Compound & Symmetry & Case & Functional & Remark & Result & measured \\
\hline
Cr2GeO5 & C2/c & - & r²SCAN+U & - & mass per unit volume 5.41 g/cm³; decomposition energy (negative if stable) 48 meV per atom & - \\
Rb$_2$SnI & I$\bar{4}$2m & - & r²SCAN+rVV10 & the crystal is unstable & iodine loss energy referenced to the elemental solid 3.19 eV per I atom & - \\
Mn$_4$Rh$_4$C & P4/mmm & - & GGA-PBE & - & cell volume per atom 12.7 Å³/atom & - \\
AuPSe$_4$ & P4$_2$/mcm & - & HSE & - & theoretical electronic band gap 0.98 eV & - \\
nickel tungsten oxide & I4$_1$md & - & r²SCAN+U & - & mass per unit volume 7.82 g/cm³ & - \\
Mg$_2$Ru$_5$Sn$_3$ & C2/m & - & r²SCAN & - & mass per unit volume 9.59 g/cm³; energy of cohesion 4.61 eV/atom; total density of states (TDOS) at E$_F$ 0.878 per eV per atom & - \\
KFe$_3$O$_6$ & C2/m & - & r²SCAN with spin-orbit coupling in second variation & - & magnetocrystalline anisotropy constant K (r2SCAN) 0.01 MJ/m³; magnetocrystalline anisotropy energy per magnetic atom (r2SCAN) 0.003 meV; orbital magnetic moment of the most magnetic atom (r2SCAN) 0.013 μ_B & - \\
Ca$_4$Gd$_2$Mg$_3$ & I4/mmm & - & GGA-PBE & - & elastic shear modulus 13 GPa; elastic modulus (E) 34 GPa & - \\
Hg4CdO5 & C2 & - & HSE06+D3 & - & theoretical E$_g$^dir 1.70 eV; mass per unit volume 11.06 g/cm³ & - \\
CsBa$_2$SnS$_4$Cl & I4/mcm & - & r²SCAN+rVV10 & - & mass per unit volume 4.25 g/cm³; decomposition energy (negative if stable) -16 meV per atom; energy of cohesion 4.34 eV/atom & CsBa2SnS4Cl (α, monoclinic): density 4.17 g/cm³ (calculated from X-ray cell) \\
Na$_2$LiAlF$_6$ & Fm$\bar{3}$m & - & PBE0 & - & ΔE$_f$ -3.29 eV/atom & - \\
SrCu2O3 & Cmmm & - & r²SCAN & - & ΔE$_f$ -1.54 eV/atom & - \\
Th2MnAs2O2 & P-4m2 & - & r²SCAN & - & net magnetic moment μ 0.00 Bohr magnetons per atom & - \\
Na2CuBe3P3 & R3m & - & GGA-PBEsol & - & net magnetic moment μ 0.00 Bohr magnetons per atom & - \\
CsAuBi & Imma & - & r²SCAN+rVV10 & - & cell volume per atom 36.3 Å³/atom & - \\
Sm$_2$Au$_9$In$_3$ & P$\bar{4}$m2 & - & r²SCAN & - & ΔE$_f$ -0.53 eV/atom & - \\
CaMgSi & Pnma & - & r²SCAN+rVV10 & - & mass per unit volume 2.26 g/cm³; decomposition energy (negative if stable) -89 meV per atom; energy of cohesion 3.46 eV/atom & - \\
CsRbTc2Br6 & Fm-3m & - & r²SCAN & - & cell volume per atom 33.3 Å³/atom & - \\
Rb3GdCl6 & P21/c & - & r²SCAN+rVV10 & the crystal is unstable & hydrolysis reaction energy ΔE for HCl generation 0.13 eV per H₂O & - \\
CsKV2Cl6 & P63/mmc & - & r²SCAN+rVV10 & - & mass per unit volume 3.24 g/cm³; decomposition energy (negative if stable) 30 meV per atom; energy of cohesion 3.96 eV/atom & - \\
UPtAsH & P3m1 & - & r²SCAN & - & cell volume per atom 16.2 Å³/atom & - \\
ThSbN & P4/nmm & - & r²SCAN & - & ΔE$_f$ -1.05 eV/atom & - \\
NaPrCr$_2$O$_6$ & Cmmm & - & r²SCAN & 4f levels left out & theoretical electronic band gap 0.00 eV & - \\
Mn$_2$TiBr$_6$ & P$\bar{3}$1m & double counting: following, kelvin: 600 & PBEsol+DMFT at 600 K & - & proportion of states on the magnetic ions at that gap's poorer edge 85 % & - \\